DFT results

* SrMg6La5, (001) film, about 8 Å thick ({110} on the underlying cubic axes), with Nd for the outermost La: PBEsol spin polarization around the Fermi energy 61.18 %, largest local magnetic moment (spin contribution) 3.753 μ_B
* Sn₃Pd₂RhY₂La (Amm2), (010)-oriented surface, 19.4 Å thick film: HSE03 density of states within about 0.2 eV of the Fermi energy 0.382 states/eV per atom
* YLa₂O₃ (P-3m1), Va_{Y}⁰ defect, 24-atom host supercell, chemical potentials taken from the elemental phases: r2SCAN formation energy 1.84 eV
* Cd₅PbS₃Se₃ (Cm), Liᵢ⁰ defect, 36-atom host supercell, chemical potentials taken from the elemental phases: PBEsol (remark: doubtful: it includes the strain energy of another functional's geometry) formation energy -0.63 eV
* NbMnZn₂O₆ (P1): r2SCANh largest local magnetic moment (spin contribution) 3.458 μ_B
* AlGa₄La (Cmcm), (110)-oriented surface, 8.6 Å thick film: LDA E_vac − EF 3.50 eV
* Al₃Ti₈ (C2/m), Va_{Ti}⁰ defect (site 1 of 4), in the aluminum-rich limit, using a cell of 33 atoms: r2SCAN+rVV10 formation energy 1.97 eV
* pyrite-type PdSe₂, Ca_{Pd} defect, 1 out of 8: PBEsol+DMFT largest long-lived d-shell local moment in the paramagnetic state 0.104 μ_B, highest instantaneous on-site magnetic moment of the d electrons 0.899 μ_B
* ScZn2BiO6 (R3), Au substituting for Zn (site 2 of 2), 1 in 8: r2SCAN total spin magnetic moment of the cell 1 μ_B, largest local magnetic moment (spin contribution) 0.472 μ_B
* Ga₄As₃Sb (Pmm2), Se_{As} defect (site 1 of 2), 1 out of 12: HSE06 (remark: doubtful: it includes the strain energy of another functional's geometry) substitutional energy 0.72 eV
* Al₂GaAuLa, (100) slab, ~9 Å thick ({100} of the parent tetragonal lattice), outermost Al replaced by Sn: r2SCAN density of states within about 0.2 eV of the Fermi energy 0.373 states/eV per atom
* A15 Nb3Ge (Pm-3n), Au substituting for Nb, 1 in 24: HSE06 density of states within about 0.4 eV of the Fermi energy 0.647 states/eV per atom
* ZrSSe (Pnma), Fᵢ⁰ defect, periodic cell with 24 atoms: r2SCAN largest displacement magnitude among host-lattice atoms 0.248 Å
* ScInCrF6 (C2), (100) surface, 5.8 Å film: PBEsol+DMFT calculated bandgap 3.72 eV
* AlGeO3 (P-31m): LDA formation energy -2.57 eV/atom
* Mg2Ir2Al (Immm): PET-MAD-S 1.6 (machine-learned potential) volume per atom 16.9 Å³ per atom